First-principles data

| Compound | Case | Method | Remark | Shift of the vacuum level from the unmodified surface, relative to the potential deep in the slab [eV] |
|---|---|---|---|---|
| monolayer H-terminated Ge(111) (one H per top Ge atom) after adsorbing 0.8 HCl molecules per nm² | 1.25 nm² supercell | RPBE//r2SCAN+rVV10 | a rebuilt layer, which a real surface needn't reach; r2SCAN+rVV10 missed its lab check on level shifts | 0.50 |
| hydroxylated α-Al2O3(1-102), with 4.1 terminal OH and 4.1 bridging OH per nm², after adsorbing 4.9 HCl per nm² | 1.22 nm² supercell | RPBE//r2SCAN+rVV10 | the starting surface has a lower form | 1.39 |
| 4H-SiC(0001) surface with every top-layer Si capped by one H, after 12.2 H per nm² are exchanged for Cl | 0.98 nm² supercell | RPBE//r2SCAN+rVV10 | a rebuilt layer, which a real surface needn't reach; on the hexagonally stacked one of this polytype's two terraces; r2SCAN+rVV10 missed its lab check on level shifts | 0.58 |
| diamond(100)-(2×1), with one H on each dimer atom, after adsorbing 4.0 HCl per nm² | 1.01 nm² cell | r2SCAN+rVV10 | a rebuilt layer, which a real surface needn't reach; this method missed its lab check on level shifts | 0.73 |